Calculated properties

According to DFT-PBE, ScTaPb2Ge2 (space group #5) (biaxially strained by +3% in the (100) plane) has a volume of 22 Å^3/atom.

According to MACE-MPA-0 (machine-learned potential), Zn8S7Se (space group #156) (under an applied pressure of 15 GPa) has a volume of 18 Å^3/atom.

At the EAM (force field) level, PtCoNi6 (space group R-3m) shows a volume of 11 Å^3/atom.

According to DFT-r2SCAN, Cu2TiO4 (space group Fd-3m) (at 10 GPa) has a volume of 10 Å^3/atom.